Simulation summary

formula & space group & system & method & result \\
\hline
TaPO5 & - & (100) surface slab, thickness ≈ 10 Å, indices referred to the ordered cell, Se substituted for the outermost O & HSE06@PBE & calculated minimum vertical band gap 2.042 eV \\
NaC & I41/acd & (110) surface, 11.8 Å film & AM05 & electron affinity 1.3 eV \\